a mean-field microkinetic model on RPBE//rev-vdW-DF2 (worse than guessing on published processes) predicts that the three-pulse thermal ALD process for HfN with HfF4 first, H2 second and NH3 third on Hf- and N-co-terminated HfN(100) (doses: 10 Pa for 2 s then 100 Pa for 10 s then 100 Pa for 10 s, with 5 s purges) (remark: this model missed its lab check; the model lacks some of a nitride's states, so a lack of growth may be false; no growth of HfN; that may be false, as this functional puts deposition too far uphill) has a net Hf growth per cycle (400 °C) of 0.00 atoms/nm² and a net N growth per cycle (400 °C) of 0.00 atoms/nm².